DFT results

DFT-PBEsol run on AgCu₂Al₃In intermetallic (Amm2) (remark: doubtful: the cell and its end members may not have kept one structure) finished: mixing energy relative to AgCu₂Al₄ and AgCu₂In₄ in the I4mm structure = 42.04 meV per atom
MACE-MPA-0 (machine-learned potential) run on NbW4CN4 (P3m1) finished: Voigt–Reuss–Hill shear modulus = 155.5 GPa, aggregate Young's modulus Y (VRH) = 414.6 GPa, elastic stiffness c11 = 652.3 GPa, elastic stiffness c12 = 339.7 GPa, elastic stiffness c13 = 242.6 GPa, elastic stiffness c33 = 768.9 GPa
DFT-PBEsol run on MgLaCuGa2 (I-4m2) finished: formation enthalpy = -0.41 eV atom⁻¹
DFT-HSE06 run on calcium zirconium phosphide CaZrP₂ (R3m) (remark: doubtful: it includes the strain energy of another functional's geometry) finished: formation enthalpy = -1.33 eV atom⁻¹
DFT-r2SCAN run on iron cobalt germanide Fe₁₂CoGe₃ (Pm3̄m), neutral antisite Co on the Ge sublattice (CoGe), calculated in a cell of 32 atoms finished: density of states within about 0.4 eV of the Fermi energy = 0.629 states/eV per atom, spin polarization around the Fermi energy = -43.72 %, total spin magnetic moment of the cell = 64.89 μ_B, largest single-site spin moment (m_max) = 2.803 μ_B
DFT-PBEsol run on Sb₄In₂SeS₇Cl₂ (P1) finished: average volume per atom = 22.2 Å^3/atom
PET-MAD-S 1.6 (machine-learned potential) run on Ca₃MgAg₂ intermetallic (P4/mmm) finished: elastic stiffness c44 = 23.53 GPa, ν_VRH = 0.297, vL (polycrystal) = 3.950 km s⁻¹, transverse elastic wave velocity in the polycrystal = 2.122 km s⁻¹, ΘD (elastic) = 235.1 K
HISS run on (1 0 0)-oriented BaAg₂BSe₄ surface (I4̄2m), t_film = 10.2 Å finished: workfunction = 5.68 eV